First-principles data

| formula | system | functional | remark | result |
|---|---|---|---|---|
| in-plane O diffusion along the coincidence interface between Ir(111) and Si-terminated 3C-SiC(111) | 4:3 lattice match, 30° rotation, strains of 1.9% and 1.9% in SiC | PBEsol | the same calculation in r2SCAN missed its lab check; an idealized interface | E(substitutional O) − E(most stable O state there) 0.29 eV; interstitial O energy relative to the most stable O site there 0.00 eV |
| O diffusion along the Rh(111)/β-Si$_{3}$N$_{4}$(0001) coincidence interface | 25:3 lattice match, 30° rotation, strains of 2% and 2% in Si$_{3}$N$_{4}$ | RPBE | the same calculation in r2SCAN missed its lab check; an idealized interface | E(substitutional O) − E(most stable O state there) 0.00 eV |